CdZnS2 [P-4m2]
functional: DFT-PBE
lowest zone-centre optic mode frequency (negative when imaginary): 69.87 1/cm
ε∞ (isotropic average): 6.122

Mg3Ag2Te4 [P-43m]
functional: DFT-PBEsol
lowest zone-centre optic mode frequency (negative when imaginary): 21.88 1/cm
linear birefringence (e-ray index minus o-ray index): 0.000

SnCl4 [P2/c]
functional: PBE+D3(BJ)
lowest zone-centre optic mode frequency (negative when imaginary): 42.40 1/cm

LiTiAg2 [Fm-3m]
functional: PET-OMAD-S (machine-learned potential)
lowest zone-centre optic mode frequency (negative when imaginary): 103.5 1/cm

In6Sb5Bi [P-4m2]
functional: DFT-PBE
lowest zone-centre optic mode frequency (negative when imaginary): 24.77 1/cm

scandium orthotantalate [P-4m2]
functional: DFT-PBEsol
lowest zone-centre optic mode frequency (negative when imaginary): -125.1 1/cm

NiPd3 [Pm-3m]
functional: DFT-PBE
lowest zone-centre optic mode frequency (negative when imaginary): 140.0 1/cm

FeNi [P4/mmm], on the lattice of FePt
functional: EAM (force field)
lowest zone-centre optic mode frequency (negative when imaginary): 142.0 1/cm

fluorite-type PtSn2 [Fm-3m], -0.8% biaxial strain in the (001) plane
functional: DFT-PBE
lowest zone-centre optic mode frequency (negative when imaginary): 122.5 1/cm

MoSeTe [P-3m1]
functional: PET-OMAD-S+D3(BJ) (machine-learned potential)
lowest zone-centre optic mode frequency (negative when imaginary): 33.15 1/cm

hafnium monosilicide [Cmmm]
functional: PET-MAD-S 1.6 (machine-learned potential)
remark: doubtful: it relaxed to a cell whose proportions differ from the given one's by over 8%
lowest zone-centre optic mode frequency (negative when imaginary): 68.71 1/cm

InAlPAs [R3m], -1.5% biaxial strain in the (0001) plane, other dimensions held
functional: DFT (LDA)
lowest zone-centre optic mode frequency (negative when imaginary): 64.40 1/cm

TaCoAl2 [I4/mmm]
functional: PET-OMat-S (machine-learned potential)
remark: not the ground state
lowest zone-centre optic mode frequency (negative when imaginary): 133.2 1/cm

Ni3Cd2Ga [P4/mmm]
functional: MACE-MPA-0 (machine-learned potential)
lowest zone-centre optic mode frequency (negative when imaginary): 79.21 1/cm

CoHfO3 [R-3]
functional: PET-OMat-S (machine-learned potential)
lowest zone-centre optic mode frequency (negative when imaginary): 111.0 1/cm

ordered Cd0.5Hg0.5S [R3m]
functional: DFT-PBE
lowest zone-centre optic mode frequency (negative when imaginary): 32.93 1/cm